Simulation summary

compound & symmetry & system & functional & remark & result \\
\hline
tetragonal hafnium orthosilicate & I4$_{1}$/amd, tetragonal & Sc substitutional on Hf, N↑ − N↓ equivalent to 1 μB at q = 0 and 0 μB at q = -1 & HISS & the same atoms are lower as another defect & mass-weighted displacement ΔQ between the charge states (0/-1) 3.03 amu^½ Å; largest displacement of an atom between the charge states (0/-1) 0.23 Å \\
gas-phase reaction Ga(iPr-amd) + H2O → Ga(OH) + HiPr-amd & - & iPr-amd: N,N'-diisopropylacetamidinato & transition-state theory on CCSD(T)//PBE0-D3(BJ) & not checked against measurements; the saddle lies below the separated products; the reactants first form a complex; the barrier from the reactants' complex may be much higher & log10 of the rate per molecule in s⁻¹ under 100 Pa of the co-reactant (200 °C) 2.7; log10 of the rate per molecule in s⁻¹ under 100 Pa of the co-reactant (300 °C) 2.5; log10 of the rate per molecule in s⁻¹ under 100 Pa of the co-reactant (400 °C) 2.4 \\
isolated Pd atom adsorbed at the B-type ledge of Ti(0001) (triangular microfacet geometry) & - & - & transition-state theory on r²SCAN+rVV10 with PBEsol's prefactor & this method missed its lab check on barriers; only a scale, as the barrier is under 3 kT & rate per path of hopping along the step's foot (100 °C) 1.1e+11 s⁻¹; rate per path of hopping along the step's foot (250 °C) 2.3e+11 s⁻¹; rate per path of hopping along the step's foot (400 °C) 3.4e+11 s⁻¹ \\
amorphous In-Zn oxide (In:Zn = 5:1) & - & O atom (bonded to 3 In and 1 Zn at 1.89 to 2.23 Å), defect-free, quenched sample 5 & LAK on r²SCAN geometries & such values missed their lab check; a learned potential made the glass & quadrupole coupling C_Q of ¹⁷O -1.84 MHz \\
intermediate in the gas-phase exchange of ligands between PtHCl(CO)$_{2}$ and SiH$_{4}$ to give PtH$_{2}$(CO)$_{2}$ and SiH$_{3}$Cl & - & on the singlet surface, with no reacting bonds present except the existing Pt–Cl and the new Pt–H & PW6B95-D3(BJ)//ωB97X-D3(BJ) & not checked against measurements & enthalpy at 298 K relative to the separated reactants 9.2 kJ/mol \\
bare Al(111) & - & C atom (in C6H7; bonded to 3 C, and to Al of the surface) of reacted Pt(MeCp)Me3 (split into C3H9Pt (on Al) and C6H7 (on Al)), coverage 0.91 per nm² & RPBE ΔSCF on r²SCAN+rVV10 geometries & not checked against measurements; other products may be lower; a charge-transfer final state, so the main line may lie higher & core-level C 1s binding-energy shift (relative to C bonded to 3 C and Pt in gaseous Pt(MeCp)Me3, after adding the adsorbate-free surface's work function) -1.41 eV \\
amorphous gallium-zinc oxide (1:5 Ga:Zn) & - & O atom (bonded to 4 Zn; 2.75 Å from the defect) at an O vacancy (charge +2; the missing O was bonded to 1 Ga and 3 Zn; nearest metals Zn at 1.8 Å, Zn at 2.1 Å, Zn at 2.3 Å, Ga at 2.5 Å and Zn at 3.2 Å) & HSE06 on r²SCAN geometries & such values missed their lab check; a learned potential made the glass & quadrupole coupling C_Q of ¹⁷O 1.75 MHz \\
HfO$_{2}$-on-SiO$_{2}$ dielectric stack on the (001) surface of silicon & - & Hf atom (bonded to 7 O at 1.95 to 2.48 Å; 2.5 Å from the defect's centre; 4.7 Å into the amorphous HfO2 from the SiO2/HfO2 interface nearest the channel's upper face) at an O vacancy (charge +2; 4.5 Å into the amorphous HfO2 from the SiO2/HfO2 interface nearest the channel's upper face) in a stack & PBEsol ΔSCF on HSE06 geometries & atoms' shifts narrowly missed their lab check; one small model of the interface; includes a wider rearrangement of the stack; a final state kept from drawing electrons into an empty level; the frozen core made Hf's shifts 21% too large in test molecules & core-level Hf 4f binding-energy shift (relative to the mean line inside the amorphous HfO2 without the defect) -0.12 eV; initial-state part of the Hf 4f shift (relative to the mean line inside the amorphous HfO2 without the defect) -0.07 eV; final-state (screening) part of the Hf 4f shift (relative to the mean line inside the amorphous HfO2 without the defect) -0.05 eV \\
one extra Ir atom in organosilicate glass (SiCOH) with a 1:1 methyl:Si ratio & - & midgap Fermi level & DD-PBE0 on r²SCAN geometries & not checked against measurements; the glass is a bond-switching model & most stable charge state 0.00 e \\
interstitial O at the coincidence interface of NiAl(110) with N-terminated wurtzite AlN(000-1) & - & one solute atom per 0.93 nm², matched at 8:11 surface cells, rotated by 12.4°, AlN strained by 3.7% and -2.7% & DFT (PBEsol) & not checked against measurements; an idealized interface, with no sites tried inside the AlN & segregation energy from an interstitial site in bulk NiAl (negative if bound) (most stable site) -2.75 eV \\
AlP:Be (F-43m, N_Be = 3.8×10²⁰ cm⁻³, 1.56% of Al sites) & - & periodic neutral impurities, r2SCAN lattice of the undoped host, spin-orbit coupling neglected & HSE06 on r²SCAN geometries & not checked against measurements & number of free holes per dopant 1; theoretical band gap of the undoped host 2.286 eV \\
TiAl & P4/mmm & L10 structure, in uniaxial strain normal to (100), lateral lattice held & DFT (r2SCAN) & run without spin, though a magnetic state lies lower at the highest stress; past the first instability in r2SCAN & shortest Ti-Al distance (among the unstrained crystal's neighbours, at the highest stress) 2.84 Å; longest Ti-Al distance (among the unstrained crystal's neighbours, at the highest stress) 3.24 Å \\
N at the fcc Au Σ5 (210)[001] symmetric tilt GB & - & Γ = 1/0.76 atoms/nm² & DFT (r2SCAN) & not checked against measurements & free-surface segregation energy from an interstitial site in bulk Au (negative if bound) (solute at its most stable site on either fracture surface) -1.24 eV \\
amorphous indium-gallium oxide (1:1 In:Ga) & - & O atom (bonded to 1 In and 2 Ga; 3.32 Å from the defect) at an O vacancy (charge +2; the missing O was bonded to 2 In and 1 Ga; nearest metals In at 1.9 Å, In at 2.3 Å, Ga at 2.6 Å, Ga at 3.1 Å and In at 3.2 Å) & DFT (r2SCAN) & not checked against measurements; a learned potential made the glass; without the cell's charged background, about 0.2 eV higher per unit of positive charge; with the core hole its sign may differ & initial-state O 1s binding-energy shift (relative to its element's mean in the defect-free film) 0.22 eV; initial-state O 1s binding-energy shift (relative to the same atom without the defect) 0.26 eV \\
gallium(III) phosphide & - & Ge substitutional on P, charge 0, spin 1/2, about C1 symmetry, nucleus: P with 4 Ga at 2.36 to 2.39 Å, 3.81 Å from the atom with the most spin & PBEsol on HSE06 geometries & sensitive to the k-mesh; the isotropic part lacks core polarization; in a test radical the isotropic part was over 25% off the all-electron value & isotropic ³¹P hyperfine coupling a 21.9 MHz; axial ³¹P hyperfine coupling b (A∥ = a + 2b) 17.1 MHz \\
orthorhombic titanium monosilicide & Pnma, orthorhombic & Mo substitutional on Ti, chemical-potential range limited by precipitation of the pure elements or by vacancies forming spontaneously, without other compounds as competing phases & RPBE on r²SCAN geometries & not checked against measurements & solution energy (Ti-rich, Mo from bulk Mo) 0.99 eV; solution energy (Si-rich, Mo from bulk Mo) -0.49 eV \\
wurtzite GaN & P63mc & Mn on Ga's site next to O on N's site, charge 0, spin 5/2, about Cs symmetry, nucleus: Ga with 4 N at 1.91 to 1.97 Å, 3.19 Å from the atom with the most spin, mean of 2 alike & hybrid DFT (HSE06) & the isotropic part lacks core polarization & isotropic ⁶⁹Ga hyperfine coupling a 9.31 MHz; axial ⁶⁹Ga hyperfine coupling b (A∥ = a + 2b) 0.68 MHz \\
a-GeS$_{2}$ & - & one CH4 molecule, at one cell's bottleneck, in a ring of 12 Ge and 12 S atoms, centred 2.61 Å from the nearest atom of the undisturbed glass, closest contact H to S 2.55 Å, at the transition state & r²SCAN+rVV10 & a learned potential made the glass & harmonic wavenumber of the guest with the glass held still (7th highest mode) 1310 cm-1; harmonic wavenumber of the guest with the glass held still (8th highest mode) 1310 cm-1; harmonic wavenumber of the guest with the glass held still (9th highest mode) 1300 cm-1; harmonic wavenumber of the guest with the glass held still (10th highest mode) 350 cm-1; harmonic wavenumber of the guest with the glass held still (11th highest mode) 230 cm-1; harmonic wavenumber of the guest with the glass held still (12th highest mode) 170 cm-1 \\
reaction Ir(hfac)(CO)2(g) + Zn(C2H5)2(g) → Ir(s) + Zn(C2H5)(hfac)(g) + C2H4(g) + 2 CO(g) + 1/2 H2(g) & - & hfac: hexafluoroacetylacetonate & r²SCAN+rVV10//rev-vdW-DF2 & this method missed its lab check, putting depositions too far uphill & electronic reaction energy 1.29 eV; reaction free energy with each gas at 1 bar (200 °C) -0.68 eV; reaction free energy with each gas at 1 bar (300 °C) -1.04 eV; reaction free energy with each gas at 1 bar (400 °C) -1.39 eV \\
quartz (silicon dioxide) & P3$_{2}$21, trigonal & Ge substitutional on Si neighboring a Hf substitutional on Si, charge -1, spin 1/2, about C1 symmetry, nucleus: Ge with 4 O at 1.79 to 1.96 Å, part of the defect and with the most spin & r²SCAN on HSE06 geometries & a lower, rearranged state exists & quadrupole coupling eQVzz/h of ⁷³Ge 40.5 MHz; net spin on the atom (in its Voronoi cell) 0.528 electrons \\
diamond cubic Si & Fd-3m & Au on Si's site next to interstitial Cr, charge +1, spin 1, about C3v symmetry, nucleus: Si with 4 Si at 2.34 to 2.35 Å, 4.82 Å from the atom with the most spin, mean of 3 alike & PBEsol on HSE06 geometries & may be spin-contaminated; the isotropic part lacks core polarization & isotropic ²⁹Si hyperfine coupling a -11.2 MHz; axial ²⁹Si hyperfine coupling b (A∥ = a + 2b) -0.76 MHz \\
cubic ordered Mg$_{0.125}$Zn$_{0.875}$Se & F$\bar{4}$3m, cubic & Sc substitutional on Zn, atomically ordered alloy, substitution at the 4b Wyckoff site, 4 neighbouring Se atoms, average site–Se distance 2.47 Å & r²SCAN with HSE06 band edges & a further charge may be stable; this method missed its lab check & highest stable charge 1 e; lowest stable charge 0.00 e \\
monoclinic hafnia & - & Nb substitutional on Hf neighboring a S substitutional on O, ground-state structure at each charge state q & DFT (r2SCAN) & not checked against measurements & relaxation volume (charge +1, Fermi level at the valence band top) -0.3 Å³; relaxation volume (charge +1, Fermi level at the conduction band bottom) 0.6 Å³; slope of the formation energy with tensile biaxial strain in the (001) plane (charge +1, Fermi level at the valence band top) -187 meV/%; slope of the formation energy with tensile strain under uniaxial stress along [100] (charge +1, Fermi level at the valence band top) 44 meV/% \\
amorphous In-Ga-Zn oxide (In:Ga:Zn = 3:1:1) & - & Ga atom (neighbours O at 1.82, 1.88 and 1.92 Å; H at 1.62 Å; nearest metal Ga at 3.09 Å; 1.62 Å from the defect) at an O vacancy holding two H (charge +2; as one H on metal and a hydroxyl; the missing O was bonded to 2 In and 1 Ga; nearest metals Ga at 1.7 Å, In at 2.3 Å, In at 2.9 Å, In at 3.3 Å and Zn at 3.4 Å) & HSE06 on r²SCAN geometries & such values missed their lab check; a learned potential made the glass; includes a lasting rearrangement of the glass & quadrupole coupling C_Q of ⁷¹Ga 17.4 MHz; field-gradient asymmetry η 0.63 \\